Compound, Case, Method, Electron-phonon mass enhancement parameter λ at the r2SCAN level, experimental value
face-centered cubic Pb, mu star: 0.09, linear response in r2SCAN, 1.63, electron–phonon coupling constant 1.55 (fcc)